Calculated properties

## RbCsSF6 [P3m1, trigonal]
LDA results
remark: doubtful: it includes the strain energy of another functional's geometry
E_form: -2.4 eV atom⁻¹

## WPbCaO6 [P312, trigonal]
r²SCAN+rVV10 results
E_form: -2.1 eV atom⁻¹

## PtLaSb [I4_1md, tetragonal]
HSE06 results
remark: doubtful: it includes the strain energy of another functional's geometry
E_form: -1.4 eV atom⁻¹

## Pb3HgS4 [P4/mmm]
r²SCAN results
E_form: -0.5 eV atom⁻¹

## rock-salt zirconium carbide
AM05 results
E_form: -1.0 eV atom⁻¹
measured: formation enthalpy -45 kcal/mol, or -0.976 eV/atom (NaCl type)

## ZnCu2GeTe2Se2 [P1, triclinic]
PET-MAD-S 1.6 (machine-learned potential) results
E_form: -0.3 eV atom⁻¹

## Sn2Ru2ZrHf [P-4m2, tetragonal]
PET-OMAD-S (machine-learned potential) results
E_form: -0.3 eV atom⁻¹

## SnRh5 [Cmmm, orthorhombic]
SCAN+rVV10 results
remark: doubtful: it includes the strain energy of another functional's geometry
E_form: -0.1 eV atom⁻¹